crystal & space group & method & result & lab value \\
\hline
Mn$_{2}$CoAl & F$\bar{4}$3m, No. 216 & DFT-r2SCAN & density 6.54 g/cm³; energy above competing phases 29 meV/atom; cohesive energy 3.98 eV/atom; states at Fermi level 0.22 per eV per atom & - \\
Hf$_{2}$Pd$_{3}$P$_{3}$ & Pnma, No. 62 & DFT-PBEsol & density 10.13 g/cm³; energy above competing phases 71 meV/atom; states at Fermi level 0.40 per eV per atom & - \\
FeCo3Ge & Cmcm & r2SCAN+rVV10 & density 8.96 g/cm³; energy above competing phases 37 meV/atom; cohesive energy 4.93 eV/atom; states at Fermi level 0.52 per eV per atom & - \\
Sb$_{2}$Se & P$\bar{3}$m1, No. 164 & rev-vdW-DF2 & density 6.15 g/cm³; energy above competing phases 5 meV/atom; states at Fermi level 0.06 per eV per atom & - \\
Zr$_{3}$V$_{3}$N & Fd$\bar{3}$m, No. 227 & DFT-r2SCAN & density 6.48 g/cm³; energy above competing phases 16 meV/atom; cohesive energy 5.70 eV/atom; states at Fermi level 0.81 per eV per atom & - \\
Fe$_{5}$O$_{7}$ & Cm, No. 8 & r2SCAN+U & density 5.54 g/cm³; energy above competing phases 126 meV/atom & - \\
YPt2Sn & P63/mmc & DFT-PBEsol & density 12.58 g/cm³; energy above competing phases -24 meV/atom; states at Fermi level 0.47 per eV per atom & - \\
ZnMoTeO$_{6}$ & P2$_{1}$2$_{1}$2, No. 18 & r2SCAN+rVV10 & density 5.51 g/cm³; energy above competing phases 13 meV/atom; cohesive energy 4.72 eV/atom & density = 5.412 g/cm³ (orthorhombic, from X-ray cell) \\
Lu$_{2}$UO$_{6}$ & P2/c, No. 13 & DFT-r2SCAN & density 10.46 g/cm³; energy above competing phases 8 meV/atom; cohesive energy 7.15 eV/atom & - \\
RuIn$_{3}$ & P4$_{2}$/mnm, No. 136 & DFT-r2SCAN & density 8.22 g/cm³; energy above competing phases -241 meV/atom; cohesive energy 3.62 eV/atom & - \\
La$_{3}$MgN & Pm$\bar{3}$m, No. 221 & DFT-PBEsol & density 5.69 g/cm³; energy above competing phases -27 meV/atom; states at Fermi level 0.91 per eV per atom & - \\
La$_{5}$Se$_{4}$I & R$\bar{3}$m, No. 166 & DFT-r2SCAN & density 6.36 g/cm³; energy above competing phases 30 meV/atom; cohesive energy 5.14 eV/atom; states at Fermi level 0.56 per eV per atom & - \\
rock-salt NdSe & - & r2SCAN+rVV10 & density 7.02 g/cm³; energy above competing phases -72 meV/atom; states at Fermi level 0.49 per eV per atom & - \\
Sc$_{6}$OsSb$_{2}$ & P$\bar{6}$2m, No. 189 & DFT-r2SCAN & density 5.79 g/cm³; energy above competing phases -12 meV/atom; cohesive energy 4.91 eV/atom; states at Fermi level 0.83 per eV per atom & - \\
SrDy$_{3}$Mn$_{4}$Si$_{4}$ & P4mm, No. 99 & DFT-r2SCAN & density 6.19 g/cm³; energy above competing phases 37 meV/atom; states at Fermi level 0.52 per eV per atom & - \\
DyCuGe & P6$_{3}$mc, No. 186 & DFT-r2SCAN & density 8.84 g/cm³; energy above competing phases -59 meV/atom; states at Fermi level 0.15 per eV per atom & - \\
Ta$_{2}$Ga & I4/mcm, No. 140 & DFT-r2SCAN & density 14.26 g/cm³; energy above competing phases -3 meV/atom; cohesive energy 6.56 eV/atom; states at Fermi level 0.46 per eV per atom & - \\
MgZr$_{2}$N$_{3}$ & Pnma, No. 62 & DFT-r2SCAN & density 5.95 g/cm³; energy above competing phases 5 meV/atom; cohesive energy 6.32 eV/atom; states at Fermi level 0.16 per eV per atom & - \\
AuSiP & R3m, No. 160 & rev-vdW-DF2 & density 6.96 g/cm³; energy above competing phases -91 meV/atom & - \\
CaGaP & Cmcm & DFT-r2SCAN & density 3.54 g/cm³; energy above competing phases 3 meV/atom; cohesive energy 3.72 eV/atom; states at Fermi level 0.04 per eV per atom & - \\
HfZr3N2 & Amm2 & DFT-r2SCAN & density 8.34 g/cm³; energy above competing phases 3 meV/atom; cohesive energy 6.88 eV/atom; states at Fermi level 0.42 per eV per atom & - \\
beta-PtO$_{2}$ & Pnnm, No. 58 & DFT-r2SCAN & density 11.73 g/cm³; energy above competing phases -171 meV/atom; cohesive energy 4.41 eV/atom & PtO2 (phase not stated): density = 10200 kg/m³ (298 K) \\
Sc$_{3}$IrO & Cmcm, No. 63 & DFT-r2SCAN & density 7.07 g/cm³; energy above competing phases 40 meV/atom; cohesive energy 6.19 eV/atom; states at Fermi level 0.68 per eV per atom & - \\
scheelite-type CaSeO$_{4}$ & - & r2SCAN+rVV10 & density 4.15 g/cm³; energy above competing phases -124 meV/atom; cohesive energy 4.60 eV/atom & density = 3.93 g/cm³ (tetragonal) \\
BaCu2Te2 & Pnma & r2SCAN+rVV10 & density 6.81 g/cm³; energy above competing phases 16 meV/atom; cohesive energy 3.97 eV/atom & - \\
GaSb$_{3}$Te$_{6}$ & R3m, No. 160 & HSE06+D3 & density 6.87 g/cm³; energy above competing phases 40 meV/atom & - \\
Zr$_{3}$ZnN & Cmcm, No. 63 & DFT-r2SCAN & density 6.86 g/cm³; energy above competing phases -55 meV/atom; cohesive energy 5.67 eV/atom; states at Fermi level 0.68 per eV per atom & - \\
Mo$_{3}$P & I$\bar{4}$2m, No. 121 & DFT-r2SCAN & density 9.16 g/cm³; energy above competing phases -2 meV/atom; cohesive energy 5.43 eV/atom; states at Fermi level 0.70 per eV per atom & density = 9.14 g/cm³ (tetragonal) \\
Ge$_{2}$S & Cmcm, No. 63 & optB86b-vdW & density 4.21 g/cm³; energy above competing phases 115 meV/atom; states at Fermi level 0.03 per eV per atom & - \\
Fe$_{4}$Co$_{3}$Ge & R$\bar{3}$m, No. 166 & DFT-r2SCAN & density 8.33 g/cm³; energy above competing phases 219 meV/atom; cohesive energy 4.55 eV/atom; states at Fermi level 0.86 per eV per atom & - \\
Mo$_{2}$MnB$_{2}$ & P4/mbm, No. 127 & DFT-r2SCAN & density 8.36 g/cm³; energy above competing phases -64 meV/atom; cohesive energy 5.86 eV/atom; states at Fermi level 0.33 per eV per atom & - \\
KPt$_{2}$S$_{3}$ & R$\bar{3}$m, No. 166 & r2SCAN+rVV10 & density 6.46 g/cm³; energy above competing phases -33 meV/atom; cohesive energy 4.49 eV/atom & KPt2S3 (phase not stated): density = 6.44 g/cm³ (288 K) \\